First-principles data

At the r²SCANh level, ordered Mg0.25Cd0.75O (P3m1) shows a theoretical energy gap of 1.26 eV.

At the HSE06@PBE level, ordered W0.75Mo0.25O3 (Pmm2) (+1.5% (001) biaxial strain) shows a theoretical lowest direct bandgap of 1.937 eV.

According to PBE, KBiTe2 (potassium bismuth telluride) (R-3m) (+1.6% (0001) biaxial strain, out-of-plane dimension fixed) has an electron effective mass of 0.15 m_0.

At the HSE03 level, GaBP2 (P-4m2) shows a theoretical lowest direct bandgap of 1.233 eV.

According to PBE, ordered Sn0.2Si0.8C (I-4m2) (-0.75% (001) biaxial strain) has an atomic volume of 11.4 Å³/atom.

According to r²SCAN, an isolated sheet of elemental antimony (remark: without LO-TO splitting) has a highest optical phonon frequency at Γ of 209 cm^-1.

At the PBEsol level, silver nickel oxide (P-4m2) shows a ρ_calc of 7.135 g/cm3, an average nearest-neighbor distance of 1.961 Å, a lattice parameter a of 2.898 Å, a lattice parameter c of 11.01 Å and an average distance from the Ag site to its 4 nearest neighbors of 2.129 Å.

At the rev-vdW-DF2 level, Pb3Si5 (lead silicide) (P3m1) ([11-20]–[1-100] shear strain: +1.5%) shows a theoretical energy gap of 0.00 eV.

According to GFN1-xTB (tight binding), an isolated sheet of tungsten disulphide (uniaxial strain of +1% parallel to the shortest primitive vector) has a lowest Γ-point phonon frequency excluding acoustic modes (imaginary reported as negative) of 305.4 cm^-1.

According to PBE0@PBE, CdZn3SSe3 (R3m) (+1% strain applied along the [1-100] axis) has a theoretical energy gap of 2.78 eV.

At the MACE-MPA-0 (machine-learned potential) level, Zr4CoNi3Si4 (Pm) shows a Voigt–Reuss–Hill shear modulus of 83.63 GPa, an aggregate Young's modulus Y (VRH) of 213.3 GPa, a ν_VRH of 0.275, a longitudinal wave velocity of the polycrystalline aggregate of 6.419 km s⁻¹, a speed of sound (shear waves, polycrystal) of 3.575 km s⁻¹ and a Debye temperature derived from elastic moduli of 479.9 K.

At the PBEsol level, SrHgBr3 (strontium mercury bromide) (R3c) shows a lowest Γ-point phonon frequency excluding acoustic modes (imaginary reported as negative) of -103.3 cm^-1.